Calculated properties

formula  symmetry  case  theory  remark  result
BaCuSn  P-6m2  -  DFT-r2SCAN  without LO-TO splitting  highest zone-center phonon frequency 184 cm-1
WPtCu  P4/nmm  +1% biaxial strain in the (110) plane  HISS+SOC  -  computed band gap 0.0 eV
CaAu3Si  I4mm  -  r²SCAN+SOC  -  density of states within about 0.2 eV of the Fermi level 0.346 states/eV per atom
strontium selenide  P6_3/mmc  -  DFT (LDA)  -  shear modulus (Hill average) 28.39 GPa; Young's modulus (Hill average) 71.31 GPa; elastic constant C11 78.58 GPa; elastic constant C12 35.21 GPa; elastic constant C13 26.32 GPa
Zr6PdIn  Pm-3  -  PET-MAD-S 1.6 (machine-learned potential)  -  shear modulus (Hill average) 43.62 GPa; Young's modulus (Hill average) 114.2 GPa; elastic constant C11 170.5 GPa; elastic constant C12 63.64 GPa; elastic constant C44 38.08 GPa; Poisson's ratio (Hill average) 0.308
TlInTeS4  I-4  -  revM11  -  computed band gap 6.6 eV
pyrite iron disulphide  -  at 5 GPa  mTASK  -  computed smallest direct gap 1.272 eV
Ti2TaGe6  C222  -  DFT-HSE06  -  volume 16 Å³/atom